Simulation summary

Q: What does r²SCAN give for Ti3Si (Cmcm)?
A: The largest sphere-integrated spin magnetic moment is 0.63 μB.

Q: What does r²SCAN+rVV10 give for Mg2SiSe4 (I-42m)?
A: The bulk-to-shear modulus ratio is 2.52, the longitudinal elastic wave velocity (v_l) is 3.82 km/s, the shear-wave speed c_s is 1.94 km/s, the average sound velocity is 2.18 km/s, the Debye temperature is 218 K and the minimum phonon thermal conductivity is 0.48 W/(m K).

Q: What does HSE give for NaCdSb (Pnma)?
A: The computed direct band gap is 0.62 eV, the bandgap calculated with spin–orbit coupling (SOC) is 0.42 eV and the computed spin-orbit-corrected direct band-gap energy is 0.42 eV.

Task: estimate the r²SCAN result for KTi6S8 (P-3).
Answer: D(E_F) 0.44 per eV per atom